DFT results

PBEsol on r2SCAN geometries gives Li impurity in HfC (space group Fm-3m, no. 225) (chemical potentials bounded by the elemental phases or spontaneous vacancy formation, competing compounds not considered) (remark: the same calculation in r2SCAN missed its lab check) an equilibrium activation energy Q for diffusion via Hf vacancies in the Hf-rich limit, measured from its lowest-energy site of 12.27 eV and an equilibrium Ea for Hf-vacancy-assisted diffusion from the ground-state site, C-rich of 9.84 eV.